Calculated properties

With DFT (LDA), we obtain for the neutral copper interstitial in rhombohedral MgPt3O8 (R-3m, No. 166) (48-atom simulation cell) a calculated widest gap near the Fermi level of 0.917 eV and a calculated gap between filled and empty levels of 0.000 eV.
Calculations on a neutral vacancy on the oxygen sublattice (site 1 of 2) in monoclinic SrW2O6 (C2/m, No. 12) (27-atom simulation cell) with DD-r2SCANH yield a calculated widest gap near the Fermi level of 2.084 eV and a calculated gap between filled and empty levels of 2.084 eV.
Calculations on Se substituting for P (site 4 of 8) in In3GaP4 (R3m) (1 in 24) with DFT-PBEsol yield a substitution energy of 0.22 eV.
Calculations on vacancy-ordered double perovskite Rb2ZrCl6 (Fm-3m) with DFT-HSE06 yield a formation energy of -2.11 eV per atom.
With optB86b-vdW, we obtain for lead substituting for gallium (site 4 of 5) in trigonal ordered In0.375Ga0.625Se (P3m1, No. 156) (on 1 of 15 sublattice sites) a calculated gap between filled and empty levels of 0.000 eV.
Calculations on bismuth substituting for vanadium in orthorhombic TiVO4 (Pmc21, No. 26) (on 1 of 4 sublattice sites) with DFT-HSE06 yield a calculated widest gap near the Fermi level of 2.938 eV, a calculated gap between filled and empty levels of 2.938 eV, a net spin moment of the cell of 2 μB and a largest spin moment on one atom of 0.784 μB.
With DFT-PBEsol, we obtain for a neutral vacancy on the molybdenum sublattice (site 2 of 3) in trigonal TiMo3Se4Te4 (P3m1, No. 156) (36-atom simulation cell) (remark: doubtful) a net spin moment of the cell of 0.000 μB.
With PET-OMAD-S (machine-learned potential), we obtain for RuPt2Au (R-3m) (remark: without LO-TO splitting) a highest zone-center phonon frequency of 213 cm⁻¹.